{"compound": "ReMo2WS8", "space_group": "Cm", "system": "uniaxial ε_[010] = -4.5%, ε⊥ = 0", "method": "PBE+D3(BJ)", "theoretical band gap Eg [eV]": 0.0}